We ran hybrid DFT (HSE06) on MnSrOSe [P2_1/m] and found that its calculated E_g is 2.97 eV. We ran r2SCAN+rVV10 on UB2O6 [C2/c] and found that its C11 is 266 GPa, its C12 is 88.4 GPa, its C13 is -15.2 GPa, its C22 is 282 GPa, its C23 is -22.3 GPa and its C33 is 48.2 GPa.